Computed values

When CuI [F-43m] is calculated with r2SCAN+rVV10, the density ρ is 6.02 g/cm3, the energy relative to the most stable decomposition products is 26 meV/atom and the energy of cohesion is 2.96 eV per atom. Experiment gives CuI (cubic, F-43m) a density of 5.62 g/cm³.
When a (0001)-oriented ZrBeSi surface [P63/mmc] is calculated with r2SCAN+rVV10, the specific surface energy is 2.98 J m-2.
We ran r2SCANh on CeRuC2 [Amm2] and found that its calculated electronic band gap is 0.00 eV.
When LiCrGeO4 [Pmc21] is calculated with r2SCAN+U, the magnetic moment is 0.00 μB per atom.
When CsRhPtPb2 [I-4m2] is calculated with DFT-PBE, the magnetic moment is 0.00 μB per atom.
When Si: silicon with 2 B added and 3 Si removed, structure 62dae7 is calculated with our DFT code (PBEsol), the energy difference ΔE with respect to the starting configuration is 0.09 eV.
We ran DFT (r2SCAN) on ScNiGa4H [Cmcm] (spin-unpolarized) and found that its density ρ is 6.43 g/cm3, its energy of cohesion is 3.52 eV per atom and its electronic DOS g(EF) is 0.346 per eV per atom.
When ThTaN3 [R3c] is calculated with DFT (r2SCAN), the cell volume per atom is 13.3 Å³/atom.
When Ca2P2Se6 [R-3] is calculated with DFT (r2SCAN), the magnetic moment is 0.00 μB per atom.
When a neutral O vacancy in BaY2NiO5 [Immm] (μ_O at the O-rich limit) is calculated with r2SCAN+U, the ΔEf is 5.00 eV.
When NaN3 [P4/mbm] is calculated with HSE06+D3, the cell volume per atom is 12.7 Å³/atom.
We ran HSE06+D3 on ScGaS3 [R-3m] and found that its ΔEf is -1.47 eV per atom.
When a (011)-oriented MnP-type IrSi surface is calculated with learned potential, on a structure that it relaxed and DFT didn't, the C adsorption energy from a machine-learned potential (structure relaxed with the same potential) is 3.02 eV, the MLIP adsorption energy of CH3 (MLIP-relaxed structure) is -0.18 eV and the MLP-predicted Ead of C minus that of CH3 on the MLP-relaxed structure is 3.20 eV.
We ran DFT (r2SCAN) on NdNiGe [Pnma] (remark: 4f moments left out) and found that its magnetic moment is 0.00 μB per atom.
We ran DFT (r2SCAN) on Na2TaNbO6 [R3] and found that its density ρ is 5.82 g/cm3, its energy relative to the most stable decomposition products is 4 meV/atom and its energy of cohesion is 6.16 eV per atom.
We ran DFT (r2SCAN) on hP12-WB2 [P63/mmc] and found that its magnetic moment is 0.00 μB per atom.
When K4Na5Lu9O18 [C2/m] is calculated with DFT (r2SCAN), the ΔEf is -3.02 eV per atom.
When ScRu2Sb [Fm-3m] is calculated with r2SCAN+rVV10, the magnetic moment is 0.00 μB per atom.
When GaAs:Be,Te ([Be] = 10^20.7 cm⁻³, [Te] = 10^18.2 cm⁻³) grown at 900 °C with anion share 0.77 is calculated with VASP (PBEsol) (remark: in holes, at the solubility limit), the log10 of the doping limit per cubic centimeter is 20.84.
When ReTeS [F-43m] is calculated with r2SCAN+rVV10, with faces that a learned potential relaxed and DFT didn't, the nanoparticle formation energy ΔEf at a size of 5 nm, using slab models relaxed only with a machine-learned interatomic potential is -0.285 eV per atom.
We ran hybrid DFT (HSE06) on Cd3Zn2S5 [C2] and found that its calculated smallest direct band-gap energy Eg,dir is 2.52 eV.
When Cu2ScInO4 [P2/m] is calculated with DFT (r2SCAN), the cell volume per atom is 13.2 Å³/atom.
When a (001)-oriented LaRh2Si2 surface [I4/mmm] is calculated with PET-MAD, the energy of the N2 dissociation transition state, optimised and evaluated with a machine-learned interatomic potential is -0.20 eV, the ΔE_ads of undissociated N2 (relaxed and computed with an ML potential) is -1.06 eV and the dissociative adsorption energy of N2 with fragments on neighboring sites, relaxed and evaluated with a machine-learned potential is -3.51 eV.
When a (001)-oriented Hf2Te surface [C2/m] is calculated with r2SCAN+rVV10, the specific surface energy is 0.44 J m-2.
We ran DFT (r2SCAN) on AcIr2B2 [I4/mmm] and found that its ΔEf is -0.71 eV per atom.
When mixed Br/I-terminated 3C-SiC(111) (Si face, Br:I = 2:1, ε = +3%) is calculated with DFT-PBEsol (remark: counted from the hydrogen-terminated face), the Δ(surface stress) is -7.54 N/m.
We ran hybrid DFT (HSE06) on La3AsS3 [Cc] and found that its calculated smallest direct band-gap energy Eg,dir is 1.73 eV.
When interstitial O in delafossite LaCuO2 [R-3m] is calculated with DFT (r2SCAN), the interstitial oxygen binding energy is 0.86 eV, the excess volume of the cell with one added O atom over the pristine cell is 1.3 Å3, the ΔM_tot of the cell on adding one O atom is 2 μB and the magnitude of ΔV on incorporation of one O atom is 1.3 Å3.
When a (111)-oriented cubic Laves phase SrPd2 surface [Fd-3m] is calculated with DFT (r2SCAN), the WF is 2.48 eV.
We ran DFT (r2SCAN) on CsBaRh4Ge4 [Cmmm] and found that its density ρ is 7.10 g/cm3, its energy relative to the most stable decomposition products is 34 meV/atom, its energy of cohesion is 4.63 eV per atom and its electronic DOS g(EF) is 0.28 per eV per atom.
We ran DFT (r2SCAN) on Zn3(BO3)(PO4) [Cm] and found that its ΔEf is -2.11 eV per atom.
When Re2AlSi3 [Amm2] is calculated with DFT (r2SCAN), the cell volume per atom is 13.2 Å³/atom.